Relaxed structures from a DFT study of N on C's site next to O on C's site in C (Fd-3m)

They can include metastable forms, forms that only their symmetry keeps from distorting, and reference structures, such as a clean host or a free molecule. Many lattices were held, and may come from another functional. Learned potentials proposed many of the starting structures, and made any amorphous part.

A supercell with the defect (94 C, 1 N and 1 O atoms, charge -1), relaxed in r2SCAN:
96
Lattice="-7.1196 3.5598 3.5598 -7.1196 -5.3397 1.7799 0 1.7799 8.8994" pbc="T T T"
C -2.209 -0.459 1.31
C -4.005 -2.207 1.357
C -6.677 -4.895 2.226
C -3.105 -1.304 2.224
C -4.857 0.443 2.227
C -1.341 0.438 2.221
C -4.904 -3.068 2.271
C -3.834 -0.304 2.975
C -7.584 -4.024 3.118
C -5.921 -2.211 3.13
C -7.587 -0.433 3.116
C -5.779 1.325 3.116
C -2.203 1.354 3.128
C -10.235 -3.111 4.012
C -6.725 -3.136 4.006
O -5.345 -1.356 4.03
C -8.471 -1.331 4.013
C -3.102 0.443 3.972
C -6.72 0.47 4.006
C -8.451 2.236 3.987
C -4.897 2.218 4.006
C -11.123 -2.218 4.904
C -7.585 -2.224 4.91
C -5.917 -0.451 4.886
C -2.227 -0.457 4.884
C -9.355 -0.436 4.905
C -4.001 1.315 4.877
C -7.585 1.352 4.891
C -5.782 3.113 4.893
C -4.9 0.402 5.738
C -8.453 -3.102 5.787
C -10.244 -1.32 5.801
C -6.718 -1.325 5.809
C -1.337 0.436 5.78
C -8.473 0.453 5.798
C -6.68 2.224 5.78
C -3.123 2.215 5.779
C -4.009 -0.474 6.646
C -7.558 -4.004 6.672
C -9.347 -2.226 6.682
C -5.769 -2.214 6.661
C -11.132 -0.418 6.706
C -7.584 -0.448 6.693
C -9.354 1.346 6.687
C -5.787 1.314 6.654
C -2.224 1.327 6.666
C -7.558 3.116 6.673
C -3.122 0.434 7.549
C -6.661 -3.12 7.559
C -8.453 -1.35 7.578
C -12.019 -1.332 7.567
C -4.897 -1.336 7.562
C -10.212 0.437 7.614
C -6.678 0.44 7.565
C -8.453 2.226 7.565
C -4.898 2.212 7.554
C -6.668 4.01 7.564
C -12.892 -0.431 8.446
C -4.007 1.327 8.445
C -11.124 -2.233 8.451
C -7.551 -2.235 8.451
C -9.321 -0.474 8.456
C -5.781 -0.446 8.455
C -7.557 1.334 8.455
C -5.779 3.112 8.451
N -10.93 1.174 8.613
C -8.45 -3.123 9.338
C -10.234 -1.348 9.346
C -6.675 -1.335 9.348
C -11.963 0.44 9.349
C -8.452 0.436 9.345
C -6.67 2.222 9.348
C -3.117 2.217 9.338
C -4.899 0.444 9.351
C -10.209 2.175 9.351
C -9.345 -2.235 10.231
C -11.125 -0.46 10.248
C -7.578 -0.447 10.224
C -5.78 1.332 10.245
C -7.557 3.115 10.233
C -4.013 3.123 10.224
C -5.783 -2.208 10.255
C -9.317 1.337 10.258
C -12.006 -1.334 11.122
C -8.467 -1.343 11.124
C -10.233 0.444 11.136
C -6.721 0.449 11.106
C -8.455 2.228 11.134
C -6.664 4.003 11.119
C -12.892 -0.444 12.013
C -9.349 -0.447 12.021
C -11.122 1.338 12.021
C -9.348 3.118 12.01
C -7.549 4.891 12
C -12.012 0.454 12.917
C -10.245 2.235 12.915

A supercell with the defect (94 C, 1 N and 1 O atoms, charge -1), relaxed in HSE06:
96
Lattice="-7.1196 3.5598 3.5598 -7.1196 -5.3397 1.7799 0 1.7799 8.8994" pbc="T T T"
C -2.208 -0.459 1.31
C -4.005 -2.206 1.356
C -6.677 -4.895 2.226
C -3.103 -1.304 2.222
C -4.858 0.444 2.226
C -1.341 0.438 2.221
C -4.904 -3.068 2.271
C -3.835 -0.303 2.973
C -7.584 -4.025 3.117
C -5.921 -2.209 3.132
C -7.587 -0.433 3.116
C -5.779 1.325 3.115
C -2.202 1.354 3.128
C -10.235 -3.111 4.011
C -6.726 -3.137 4.006
O -5.355 -1.367 4.041
C -8.471 -1.331 4.013
C -3.1 0.446 3.973
C -6.719 0.47 4.005
C -8.45 2.236 3.987
C -4.896 2.219 4.005
C -11.123 -2.218 4.904
C -7.585 -2.224 4.909
C -5.917 -0.454 4.883
C -2.227 -0.456 4.884
C -9.355 -0.436 4.905
C -4.001 1.315 4.876
C -7.585 1.351 4.891
C -5.782 3.113 4.893
C -4.9 0.402 5.737
C -8.453 -3.102 5.788
C -10.243 -1.32 5.801
C -6.72 -1.326 5.81
C -1.337 0.436 5.78
C -8.472 0.452 5.798
C -6.679 2.223 5.78
C -3.123 2.215 5.779
C -4.009 -0.474 6.646
C -7.558 -4.004 6.672
C -9.347 -2.226 6.682
C -5.769 -2.214 6.66
C -11.132 -0.418 6.706
C -7.585 -0.448 6.694
C -9.354 1.346 6.687
C -5.787 1.314 6.654
C -2.224 1.328 6.667
C -7.559 3.117 6.672
C -3.122 0.434 7.548
C -6.661 -3.12 7.559
C -8.453 -1.351 7.578
C -12.018 -1.332 7.567
C -4.896 -1.336 7.562
C -10.211 0.436 7.615
C -6.678 0.44 7.565
C -8.452 2.226 7.564
C -4.898 2.212 7.554
C -6.668 4.011 7.564
C -12.892 -0.431 8.446
C -4.007 1.327 8.446
C -11.125 -2.233 8.451
C -7.55 -2.235 8.451
C -9.321 -0.474 8.456
C -5.781 -0.446 8.455
C -7.558 1.334 8.455
C -5.78 3.113 8.451
N -10.927 1.17 8.617
C -8.45 -3.123 9.338
C -10.234 -1.348 9.346
C -6.674 -1.335 9.348
C -11.96 0.441 9.348
C -8.452 0.437 9.345
C -6.67 2.223 9.348
C -3.117 2.218 9.338
C -4.898 0.445 9.351
C -10.209 2.174 9.351
C -9.345 -2.235 10.231
C -11.125 -0.46 10.249
C -7.578 -0.447 10.224
C -5.78 1.334 10.245
C -7.557 3.115 10.234
C -4.013 3.124 10.223
C -5.783 -2.207 10.255
C -9.317 1.336 10.258
C -12.006 -1.334 11.121
C -8.467 -1.342 11.124
C -10.233 0.444 11.135
C -6.721 0.45 11.106
C -8.455 2.228 11.134
C -6.664 4.004 11.119
C -12.892 -0.444 12.013
C -9.349 -0.446 12.021
C -11.122 1.339 12.021
C -9.348 3.118 12.01
C -7.549 4.891 12
C -12.012 0.454 12.916
C -10.244 2.235 12.915

A supercell with the defect (94 C, 1 N and 1 O atoms, charge -1), relaxed in PBEsol:
96
Lattice="-7.1196 3.5598 3.5598 -7.1196 -5.3397 1.7799 0 1.7799 8.8994" pbc="T T T"
C -2.21 -0.459 1.311
C -4.006 -2.21 1.356
C -6.677 -4.896 2.226
C -3.104 -1.309 2.222
C -4.861 0.444 2.225
C -1.342 0.438 2.223
C -4.905 -3.07 2.271
C -3.831 -0.3 2.97
C -7.584 -4.024 3.118
C -5.918 -2.212 3.128
C -7.586 -0.434 3.117
C -5.781 1.324 3.116
C -2.204 1.354 3.129
C -10.236 -3.111 4.013
C -6.722 -3.134 4.008
C -8.471 -1.331 4.013
O -5.328 -1.342 4.015
C -3.101 0.445 3.977
C -6.72 0.471 4.006
C -8.451 2.235 3.987
C -4.897 2.219 4.006
C -11.123 -2.218 4.904
C -7.583 -2.224 4.909
C -2.228 -0.456 4.886
C -9.354 -0.437 4.905
C -5.914 -0.449 4.887
C -4.001 1.316 4.879
C -7.585 1.352 4.892
C -5.782 3.113 4.893
C -4.901 0.403 5.739
C -8.453 -3.102 5.789
C -10.244 -1.32 5.802
C -6.715 -1.327 5.808
C -1.337 0.436 5.781
C -8.473 0.452 5.798
C -6.68 2.224 5.78
C -3.123 2.215 5.78
C -4.009 -0.473 6.647
C -7.558 -4.004 6.673
C -9.347 -2.226 6.682
C -5.77 -2.215 6.66
C -11.132 -0.418 6.706
C -7.583 -0.448 6.692
C -9.355 1.344 6.687
C -5.787 1.314 6.654
C -2.224 1.328 6.667
C -7.559 3.116 6.673
C -3.122 0.434 7.549
C -6.661 -3.12 7.559
C -8.453 -1.351 7.577
C -12.019 -1.333 7.567
C -4.897 -1.336 7.562
C -10.214 0.437 7.614
C -6.678 0.44 7.565
C -8.454 2.226 7.564
C -4.899 2.212 7.555
C -6.669 4.01 7.564
C -12.892 -0.431 8.447
C -4.007 1.327 8.445
C -11.124 -2.233 8.452
C -7.55 -2.236 8.451
C -9.321 -0.475 8.456
C -5.781 -0.446 8.455
C -7.558 1.334 8.455
C -5.78 3.112 8.451
N -10.931 1.173 8.614
C -8.451 -3.123 9.339
C -10.234 -1.348 9.346
C -6.675 -1.336 9.348
C -11.964 0.441 9.349
C -8.453 0.437 9.344
C -6.671 2.222 9.348
C -3.118 2.217 9.338
C -4.899 0.444 9.351
C -10.21 2.175 9.351
C -9.345 -2.236 10.232
C -11.125 -0.46 10.249
C -7.579 -0.448 10.224
C -5.782 1.332 10.245
C -7.558 3.115 10.234
C -4.013 3.122 10.226
C -5.783 -2.208 10.255
C -9.318 1.336 10.258
C -12.007 -1.335 11.122
C -8.467 -1.343 11.125
C -10.233 0.444 11.136
C -6.722 0.449 11.105
C -8.455 2.228 11.134
C -6.665 4.003 11.119
C -12.892 -0.445 12.014
C -9.349 -0.447 12.021
C -11.122 1.338 12.021
C -9.348 3.118 12.01
C -7.549 4.891 12.001
C -12.013 0.454 12.917
C -10.245 2.234 12.914

A supercell with the defect (94 C, 1 N and 1 O atoms, charge -1), relaxed in RPBE:
96
Lattice="-7.1196 3.5598 3.5598 -7.1196 -5.3397 1.7799 0 1.7799 8.8994" pbc="T T T"
C -2.211 -0.459 1.311
C -4.006 -2.209 1.356
C -6.677 -4.896 2.226
C -3.104 -1.308 2.222
C -4.86 0.444 2.225
C -1.342 0.438 2.223
C -4.905 -3.07 2.27
C -3.829 -0.298 2.969
C -7.583 -4.024 3.118
C -5.918 -2.214 3.126
C -7.586 -0.434 3.117
C -5.78 1.325 3.116
C -2.204 1.354 3.129
C -10.236 -3.111 4.012
C -6.722 -3.134 4.008
C -8.471 -1.331 4.013
O -5.322 -1.339 4.013
C -3.102 0.445 3.976
C -6.72 0.471 4.007
C -8.451 2.236 3.987
C -4.897 2.219 4.006
C -11.123 -2.218 4.904
C -7.583 -2.224 4.909
C -2.228 -0.456 4.886
C -9.354 -0.437 4.905
C -5.914 -0.447 4.889
C -4.002 1.315 4.879
C -7.586 1.352 4.891
C -5.782 3.113 4.893
C -4.901 0.404 5.74
C -8.453 -3.102 5.789
C -10.244 -1.321 5.801
C -6.715 -1.327 5.808
C -1.337 0.436 5.781
C -8.472 0.452 5.798
C -6.68 2.224 5.781
C -3.123 2.215 5.78
C -4.009 -0.473 6.647
C -7.558 -4.004 6.673
C -9.347 -2.226 6.682
C -5.77 -2.215 6.661
C -11.133 -0.419 6.705
C -7.583 -0.448 6.692
C -9.355 1.344 6.687
C -5.787 1.315 6.655
C -2.224 1.328 6.667
C -7.559 3.116 6.673
C -3.123 0.434 7.549
C -6.661 -3.12 7.559
C -8.453 -1.351 7.577
C -12.019 -1.333 7.567
C -4.897 -1.336 7.562
C -10.213 0.436 7.613
C -6.678 0.44 7.565
C -8.454 2.226 7.565
C -4.899 2.213 7.555
C -6.669 4.01 7.564
C -12.893 -0.431 8.448
C -4.007 1.327 8.446
C -11.125 -2.233 8.452
C -7.551 -2.236 8.451
C -9.321 -0.475 8.456
C -5.781 -0.446 8.455
C -7.558 1.334 8.455
C -5.78 3.112 8.452
N -10.932 1.174 8.613
C -8.451 -3.123 9.339
C -10.234 -1.348 9.346
C -6.675 -1.336 9.348
C -8.453 0.437 9.344
C -6.671 2.222 9.348
C -3.118 2.217 9.338
C -11.965 0.439 9.351
C -4.899 0.444 9.351
C -10.209 2.176 9.352
C -9.345 -2.236 10.232
C -11.125 -0.46 10.249
C -7.579 -0.448 10.223
C -5.781 1.332 10.245
C -7.558 3.115 10.234
C -4.013 3.122 10.225
C -5.783 -2.208 10.255
C -9.318 1.336 10.258
C -12.007 -1.335 11.122
C -8.467 -1.343 11.125
C -10.233 0.443 11.136
C -6.722 0.448 11.105
C -8.455 2.228 11.134
C -6.665 4.003 11.119
C -12.892 -0.445 12.014
C -9.349 -0.447 12.021
C -11.122 1.338 12.021
C -9.348 3.118 12.01
C -7.549 4.891 12.001
C -12.013 0.454 12.916
C -10.245 2.234 12.915
